First-principles data

Ba₃Ru₂O₁₀ (space group P1̄) was studied in Boltzmann equation in r²SCAN (remark: without scattering by spins), where its max/min LTC anisotropy at 300 K (DFT-r2SCAN + BTE) equals 1.35, its lowest principal lattice thermal conductivity at 300 K from the phonon Boltzmann equation with r2SCAN force constants equals 1.12 W m-1 K-1 and its κl,avg (300 K, phonon BTE, r2SCAN) equals 1.37 W m-1 K-1.
Within evGW0, Mg₂ZnN₂ (space group P3m1) is found to have a calculated energy gap of 2.19 eV.